* Ru [P63/mmc], interstitial B paired with Ti substituting for Ru, 96-site supercell, pair separation 4.51 Å, 1 common host neighbor, B coordinated by 6 Ru: DFT (r2SCAN) (remark: not checked against measurements) binding energy Eb (positive values indicate an attractive interaction) 0.066 eV
* Al [Fm-3m], interstitial-interstitial H–O complex, supercell with 108 lattice sites: RPBE on rescaled r2SCAN geometries (remark: not checked against measurements) Eb of the most stable configuration found (Eb > 0 for attraction) 0.123 eV
* Mo [Im-3m], interstitial O paired with Ag substituting for Mo, supercell with 108 lattice sites: PBEsol on rescaled r2SCAN geometries (remark: not checked against measurements; the interaction reaches far, so further shells and periodic images may matter) Eb of the most stable configuration found (Eb > 0 for attraction) 0.589 eV